Calculated properties

[DD-r2SCAN + one-dimensional multiphonon theory with HSE06 coupling] HfZrO₄ [#7], pair made of the oxygen vacancy and a silicon substitutional on hafnium, on the O site with 2 Hf + 2 Zr neighbours at a mean 2.19 Å, net spin 1 μB at charge +1 and 0 μB at charge 0, in a metastable form at charge 0 (remark: one charge is never the lowest (negative U); other routes probably dominate; such values missed their lab check badly, and real capture can be far faster): electron-capture cross section of the +1 charge state at 300 K, direct multiphonon process = 1.7e-16 cm²
[r2SCAN+rVV10] Na₂Si₂O₅ in the amorphous state, reaction Na-O + NH3 → Na-NH2 + H-O of one molecule with one Na-O bond, at one 2.24 Å bond picked as typical, with the attacked Na bonded to 5 O, and the leaving O to 1 Si and 3 Na at angles of 86°, 116° and 120° to the bond, at the transition state (remark: a learned potential made the glass; other bonds change too; the attacked bond doesn't fully break; a higher saddle may lie on the way): imag. freq. (rest of host fixed) = 216 1/cm, Na–O distance (attacked atom to leaving atom) = 3.00 Å, interatomic distance from the attacked Na center to the N of the reacting molecule = 2.20 Å, internuclear distance r from the transferred H to the N of the attacking molecule = 2.37 Å, O···H distance (leaving atom to transferred atom) = 0.98 Å
[HISS] an O vacancy with added 2 H near the interface of SiO2 on Si(001) (model 3), 0.3 Å into the Si from interface 1 (remark: one site in one model; not checked against measurements): passivation reaction energy referenced to molecular H₂ (E_F at Si mid-gap, negative = exothermic) = -0.62 eV
[optB88-vdW on rev-vdW-DF2 geometries] clean rutile GeO₂(110), ordered monolayer of the phosphonic acid C6H7O3P (R-PO(OH)2 → RPO3H* + H*, R = phenyl, H* on a surface anion) (remark: this kind of calculation missed its lab check; sensitive to the slab's thickness; at one density or more, not every molecule is bonded to the surface; at one density or more, protons moved, so the layer isn't quite the equation's product; at one density or more, a proton has passed between the heads, so the equation gives their average form): packing density with the lowest energy per molecule among 2.8, 3.74 and 4.2 = 2.80 molecules/nm²
[PW6B95-D3(BJ)//ωB97X-D3(BJ)] product complex of the gas-phase protolysis Ir(MeCp)(chd) + HBr → Ir(chd)Br + MeCpH, singlet; MeCpH: 1-methylcyclopentadiene, chd: 1,3-cyclohexadiene (remark: not checked against measurements): relative enthalpy ΔH at 298 K (isolated reactants taken as zero) = -40.5 kJ/mol
[r2SCAN] AuAl₂ [#225], vacancy-mediated ruthenium diffusion, on Al's site, paired with a vacancy of Al (remark: this method missed its lab check; an upper bound): activation energy for diffusion with a frozen-in vacancy concentration = 0.85 eV
[r2SCAN-D4//ωB97X-D3(BJ)] gas-phase dissociative electron attachment e⁻ + CoCp(py) → CoCp⁻ + pyridine, py: pyridine (remark: not checked against measurements; a structure keeps a stray imaginary mode): thermochemical threshold E_th(0 K) = 0.82 eV
[HSE06 on r2SCAN geometries] non-crystalline In-Ga oxide of metal composition In:Ga = 1:2, Ga atom (bonded to 5 O; 3.78 Å from the defect) at interstitial H (charge -1; as H on metal; nearest metals Ga at 1.6 Å, In at 2.5 Å, Ga at 2.7 Å, Ga at 2.8 Å and In at 3.5 Å) (remark: such values missed their lab check; a learned potential made the glass; usually not the lowest form at this charge; includes a lasting rearrangement of the glass): C_Q(⁷¹Ga) = 13.2 MHz
[RPBE//rev-vdW-DF2] the reaction SiH4* → SiH3* + H* on Ru(0001) precovered with 11.8 F per nm², 1.02 nm² cell (remark: an adsorbed state may be short-lived; the barrier may be too high, as the path starts above the reactants' lowest state; the layer rearranges into a higher form than its reference, and a lower one may exist; a lower path, on which other bonds change too, may exist; the barrier may be too low, as DFT didn't follow the whole path): reverse barrier height, E_b,rev, from products at infinite separation on the surface = 1.38 eV
[LAK on r2SCAN geometries] amorphous In-Ga-Zn-O (In:Ga:Zn = 10:1:1), O atom (bonded to 3 In and 1 Ga; 3.59 Å from the defect) at an O vacancy (charge +2; the missing O was bonded to 4 In; nearest metals In at 2.1 Å, In at 2.2 Å, In at 2.5 Å, In at 2.7 Å and In at 3.0 Å) (remark: such values missed their lab check; a learned potential made the glass; includes a lasting rearrangement of the glass): ¹⁷O quadrupole coupling constant (C_Q) = 3.13 MHz
[harmonic transition-state theory on RPBE//rev-vdW-DF2] the reaction AlH(acac)* → AlH* + acac* on Al/Cu-terminated θ-CuAl2(101), acac: acetylacetonate: log10 of the forward rate constant in s⁻¹ at 200 °C = 6.1, log10 of the forward rate constant in s⁻¹ at 300 °C = 7.7, log10 of the forward rate constant in s⁻¹ at 400 °C = 8.9, log10 of the reverse reaction rate per site in s⁻¹ at unit coverages and 300 °C = 6.9
[r2SCAN on HSE06 geometries] wurtzite GaN, pair made of an indium substitutional on gallium and an iron substitutional on gallium, charge 0, spin 5/2, about Cs symmetry, nucleus: N with 2 Ga at 1.93 Å, 1 Fe at 1.95 Å and 1 In at 2.10 Å, 1.95 Å from the atom with the most spin: e²Qq/h (¹⁴N) = -0.63 MHz, local spin population from Voronoi analysis = 0.198 electrons
[r2SCAN] TiSi₂ [#70], vacancy-mediated calcium diffusion, on Si's site, paired with a vacancy of Si, axes a < b < c (remark: not checked against measurements; activation energies built on it missed their lab check): migration barrier E_m (∥ [11̄0]) = 1.76 eV, upper bound on the migration barrier for three-dimensional diffusion = 1.79 eV, peak energy of the highest impurity–vacancy exchange step, measured from the most strongly bound impurity–vacancy pair = 1.74 eV
[TASK on r2SCAN+rVV10 geometries] a shorted capacitor of wurtzite Al0.67Sc0.33N (0001) on W(110) and under Al(111), 8 cation planes thick, ordered alloy with zigzag chains of the rarer cation, bcc W and fcc Al strained to fit the film, abrupt single-domain model, polarized away from the top interface (remark: the same calculation in HSE06 missed its lab check; an electrode reconstructed): electron Schottky barrier height with polarization pointing away from the interface = 1.32 eV, E_C − E_F at the interface that the polarisation points towards = 1.86 eV, hole barrier height for polarization directed away from the interface = 2.73 eV, E_F − E_V at the interface that the polarisation points towards = 2.20 eV
[DD-PBE0 on HSE06 geometries] c-BN, pair made of the nitrogen vacancy and a carbon substitutional on boron, charge +1, spin 1/2, about C3v symmetry, nucleus: B with 4 N at 1.56 to 1.57 Å, 5.25 Å from the atom with the most spin, mean of 3 alike: ¹¹B isotropic HFCC = 2.75 MHz, axial part b of the boron-11 hyperfine tensor (where A∥ = a + 2b) = 0.53 MHz, e²qQ/h for ¹¹B = 0.24 MHz, local spin population from Voronoi analysis = 0.004 electrons
[r2SCAN on r2SCAN+rVV10 geometries] bare Pt(111), C atom (bonded to 2 H, O and C) of intact adsorbed EtOH, coverage 0.94 per nm²: Bader effective charge of carbon in the ground state = 0.37 e, QTAIM charge of C in the presence of the core hole, including the hole's charge = -0.61 e, Bader electrons gained by the adsorbate upon core-hole creation (overestimates the charge transfer) = 0.35
[transition-state theory with Eckart tunneling on ωB97M-V//ωB97X-D3(BJ)] gas-phase reaction HfCp2Cl2 + cyclo[OSiH2OSiH2] → Hf(OSiH2OSiH2(cyclo[CHCHCHCHCH]))CpCl2, second reactant: a molecular model of a siloxane ring of two Si; surface modeled: silica (remark: not checked against measurements): log10 of the ratio of reaction rate to collision rate at 100 °C in the high-pressure limit = -14.5, log10 of the ratio of reaction rate to collision rate at 200 °C in the high-pressure limit = -12.7, log10 of the ratio of reaction rate to collision rate at 300 °C in the high-pressure limit = -11.5, log10 of the ratio of reaction rate to collision rate at 400 °C in the high-pressure limit = -10.6
[PBEsol ΔSCF on r2SCAN+rVV10 geometries] clean W(110), O atom (in C4H10O2P; bonded to P, and to W of the surface; accepting an H bond from O) of reacted BuPO3H2 (split into C4H10O2P (on W) and OH (on W)), coverage 0.67 per nm² (remark: its lab check passed, but had no case like this; other products may be lower): O 1s binding energy (referenced to the Fermi level, calibrated to one measured line) = 531.10 eV
[HSE06 on r2SCAN geometries] amorphous In-Ga oxide (In:Ga = 3:1), O atom (bonded to 2 In and 2 Ga; 3.20 Å from the defect) at an O vacancy holding two H (charge 0; as two H on metals; the missing O was bonded to 3 In and 1 Ga; nearest metals In at 2.1 Å, Ga at 2.2 Å, In at 2.3 Å, In at 2.4 Å and In at 3.3 Å) (remark: such values missed their lab check; a learned potential made the glass): ¹⁷O quadrupole coupling constant (C_Q) = 1.15 MHz
[r2SCAN] interstitial Ta in amorphous Al₂O₃, charge +1, mean over cells' lowest sites (remark: a learned potential made the glass): net magnetic moment (spin) = 1.5 Bohr magnetons
[RPBE] Al substituting for Co at the coincidence interface of B20 CoSi(001) with N-terminated TiN(111), one solute atom per 1.15 nm², matched at 6:15 surface cells, rotated by 0°, TiN strained by 1.5% and -2.4% (remark: the same calculation in r2SCAN missed its lab check; an idealized interface, with no sites tried inside the TiN; the host has moments that may be an artifact; the interface was relaxed in a higher electronic state): ΔW_sep per solute atom (Rice-Wang), solute on the CoSi fracture surface, negative for embrittlement = 0.67 eV
[r2SCAN] diamond-cubic Ge [#227], pair made of an interstitial oxygen atom and sulfur on a lattice site, in its lowest form at each charge: relaxation volume in charge state +1 with the Fermi level at the valence band maximum = 18.7 Å³, V_rel (q = +1, E_F = CBM) = 26.1 Å³, biaxial strain coefficient of the defect formation energy ((001) plane, tensile positive), lowest value over all orientations, charge state +1, Fermi energy at the valence-band edge = -120 meV/%, upper bound over defect orientations of the formation energy change per unit tensile biaxial strain in the (001) plane, charge +1, Fermi level at VBM = -104 meV/%, dE_f/dε for uniaxial stress ∥ [110] (ε > 0 in tension, q = +1, E_F = E_VBM, min. over orientations) = -127 meV/%, formation energy change per unit tensile strain under [110] uniaxial stress, highest value over orientations, q = +1, E_F at the valence band maximum = 9 meV/%
[RPBE] O vacancy close to the Si(001)/HfO₂ interface, 6.5 Å into the amorphous HfO2 from interface 1, the upper (001) face of Si against HfO2, total charge 0, reaction: the O vacancy + H2 → 2 H on its cations (remark: one path at one site in one model; the start was held apart, and is no minimum; the H2 is bound to the site; not checked against measurements): IS energy referenced to the separated reactants, neutral site and gas-phase H₂ = 1.05 eV
[r2SCAN] non-crystalline Ga-Zn oxide of metal composition Ga:Zn = 5:1, Ga atom (neighbours O at 1.89, 1.91, 1.93 and 2.09 Å; H at 1.62 Å; nearest metal Ga at 3.08 Å; 1.62 Å from the defect) at interstitial H (charge -1; as H on metal; nearest metals Ga at 1.6 Å, Ga at 2.3 Å, Ga at 2.8 Å, Ga at 2.9 Å and Zn at 3.0 Å) (remark: not checked against measurements; a learned potential made the glass; usually not the lowest form at this charge; without the cell's charged background, about 0.2 eV higher per unit of positive charge; with the core hole its sign may differ): initial-state chemical shift of the Ga 1s binding energy from its mean in the defect-free film = -0.27 eV, Ga 1s binding energy shift in the initial-state approximation, relative to the same atom without the defect = -0.66 eV
[LC-ωPBE-D3(BJ)/SMD//B3LYP-D4] Hf–N bond cleavage in Hf(OH)₃-NH₂ (a cluster model of the oxidized hafnium nitride surface) by F⁻ in aqueous solution, 3 further explicit waters, etchant at 1 mol/L, a path on which the metal first binds the new group (remark: this method missed its lab check; includes the metal's uptake of water; the metal may hold too few waters): free energy of the pre-reaction complex with respect to the isolated reactants at 25 °C = -95.7 kJ/mol, ΔG_TS1 relative to the sum of the isolated reactants (Hf–F bond making, T = 25 °C) = -63.2 kJ/mol, ΔG(INT) relative to isolated reactants (bond unbroken, new metal-bound group other than H₂O, T = 25 °C) = -132.4 kJ/mol, Gibbs free energy change ΔG on going from the separated reactants to the second TS (Hf–N scission) at 25 °C = -84.0 kJ/mol, Gibbs energy ΔG of the post-reactive complex relative to the reactants at infinite separation (25 °C) = -116.3 kJ/mol
[r2SCAN+rVV10] polar Pca2₁ HfO₂ containing Y on 6.25% of cation sites together with compensating O-site vacancies on 1.56% of O sites, (001) film at -3% biaxial strain, one quasi-random Hf30Y2O63 cell, uniform polarization reversal with the polar and spacer layers swapping roles (remark: this method missed its lab check; real films switch at far lower fields): theoretical intrinsic coercivity from the steepest slope of the polarization-reversal path, forward = 15.2 MV/cm, intrinsic coercive field from the maximum slope of the switching path, backward = 11.8 MV/cm
[HISS] a regular Si-O bond near the interface of SiO2 on GaN(1-100), 1.3 Å into the amorphous SiO2 from interface 1, total charge 0, reaction: Si-O + HF → Si-F + H-O (remark: one path at one site in one model; an end point may not be fully relaxed; not checked against measurements): IS energy referenced to the separated reactants, neutral site and gas-phase HF = 0.08 eV, E_TS relative to neutral site + HF(g) = 1.90 eV, final-state energy relative to the isolated neutral site and gas-phase HF = 1.11 eV
[DD-r2SCAN] wurtzite AlN [P63mc], O on N's site next to Sc on Al's site, in its lowest form at each charge (remark: not checked against measurements): defect relaxation volume for q = 0 = 7.5 Å³, slope of the defect formation energy versus biaxial strain in the (001) plane (tensile positive) for charge state 0 = -178 meV/%, lowest slope of formation energy vs. tensile strain among defect orientations, uniaxial stress along [100], charge 0 = -71 meV/%, maximum ∂E_form/∂ε over orientations, uniaxial tension along [100] with lateral relaxation, charge state 0 = -55 meV/%
[r2SCAN+rVV10//rev-vdW-DF2] Si₂Cl₆ adsorbed on the Co/Si-terminated (100) surface of CoSi precovered with 1.3 iPr-amd per nm², 1.56 nm² cell, iPr-amd: N,N'-diisopropylacetamidinate (remark: the same calculation in rev-vdW-DF2 missed its lab check on clean surfaces; the slab's lower magnetic state isn't used): energy of adsorption (negative = exothermic) = -1.52 eV
[binary-encounter-Bethe (BEB) theory on G0W0 levels//ωB97X-D3(BJ)] gaseous SrF, name: strontium monofluoride (remark: this method missed its lab check): maximum total ionisation cross section by electron impact = 6.12 Å²
[HSE06 on r2SCAN+rVV10 geometries] rock-salt GaN co-doped with 4.17 at.% Be and 4.17 at.% Zr (cation basis), stress-free, one quasi-random Ga44Be2Zr2N48 cell (remark: the same calculation in r2SCAN+rVV10 missed its lab check): energy relative to the wurtzite phase = 860.4 meV per formula unit
[ωB97X-D3(BJ)] reactant complex of the gas-phase ligand exchange Zr(N(CH3)2)4 + Zn(C2H5)2 → Zr(N(CH3)2)3(C2H5) + Zn(N(CH3)2)(C2H5), singlet: distance between the Zn and N atoms that become bonded in the reaction = 2.31 Å, Mayer bond order of the new Zn–N bond made by the reaction = 0.20